DFT results

* Fe2Al3 [#164]: hybrid DFT (HSE06) (remark: not the ground state) calculated band gap 0.00 eV
* AlBrI2 [#8]: PET-OMAD-S+D3(BJ) (machine-learned potential) heat of formation -1.05 eV/atom